Computed values

Task: estimate the DFT (r2SCAN) result for Al2GaAs2Sb in I-4m2 (at 3 GPa) (remark: doubtful: the result may have an error that comes from the set-up or the analysis).
Answer: lowest optical phonon frequency at Γ (imaginary shown as negative) 71.32 cm⁻¹

Q: What does DFT (PBEsol) give for Zn5MgO6 in P-3m1 (+0.5% uniaxial strain along [0001])?
A: The lowest optical phonon frequency at Γ (imaginary shown as negative) is 64.96 cm⁻¹.

Task: estimate the DFT (PBEsol) result for In2Li2Se3Te in C2.
Answer: lowest optical phonon frequency at Γ (imaginary shown as negative) 51.67 cm⁻¹, mean high-frequency relative permittivity 6.503 and long-wavelength refractive index n∞ averaged over polarisation directions 2.550

Q: What does MACE-MPA-0 (machine-learned potential) give for BaRuAs in P4/nmm?
A: The lowest optical phonon frequency at Γ (imaginary shown as negative) is 55.63 cm⁻¹.

Q: What does DFT (PBEsol) give for Zn3Pb2Se3Te2 in R3m (on the lattice of Cd2Zn3Se3Te2)?
A: The lowest optical phonon frequency at Γ (imaginary shown as negative) is -37.25 cm⁻¹.

Task: estimate the DFT (PBEsol) result for beta-MoB (-0.8% biaxial strain in the (001) plane).
Answer: lowest optical phonon frequency at Γ (imaginary shown as negative) 215.6 cm⁻¹

Q: What does SevenNet-l3i5 (machine-learned potential) give for Ga2Al2N3P in P3m1?
A: The lowest optical phonon frequency at Γ (imaginary shown as negative) is 54.14 cm⁻¹.

Q: What does DFT (r2SCAN) give for Zn6S5Te in Cm (+1% uniaxial strain along [010])?
A: The lowest optical phonon frequency at Γ (imaginary shown as negative) is 49.52 cm⁻¹.

Q: What does DFT (PBEsol) give for W3Ta2Ti in P-3m1?
A: The lowest optical phonon frequency at Γ (imaginary shown as negative) is 128.0 cm⁻¹, the phonon-limited basal-plane resistivity at 300 K is 14.78 μΩ·cm, the ρph(300 K) along c is 18.64 μΩ·cm, the electron-phonon coupling strength λ is 0.568 and the electron mean free path at 300 K is 5.028 nm.

Q: What does DFT (PBEsol) give for Y2BaO4 in Fd-3m?
A: The lowest optical phonon frequency at Γ (imaginary shown as negative) is 107.8 cm⁻¹, the mean high-frequency relative permittivity is 3.985, the direction-averaged lattice contribution to the thermal conductivity at 300 K is 8.980 W/mK, the directionally averaged lattice thermal conductivity at 300 K without isotope scattering is 8.998 W/mK, the long-wavelength refractive index n∞ averaged over polarisation directions is 1.996 and the birefringence n∥ − n⊥ relative to the optic axis is 0.000.
In experiments on Y2BaO4 (orthorhombic, Pnma), the thermal conductivity is 3.1 W/(m K) (298 K).

Q: What does DFT (PBEsol) give for Hf3RuZn2 in P4/mmm?
A: The lowest optical phonon frequency at Γ (imaginary shown as negative) is 71.80 cm⁻¹, the phonon-limited basal-plane resistivity at 300 K is 36.65 μΩ·cm, the ρph(300 K) along c is 26.95 μΩ·cm, the electron-phonon coupling strength λ is 0.147 and the electron mean free path at 300 K is 11.28 nm.

Q: What does DFT (r2SCAN) give for Pb2Sn2S3Se in R-3m (-3% uniaxial strain along [0001])?
A: The lowest optical phonon frequency at Γ (imaginary shown as negative) is -55.38 cm⁻¹.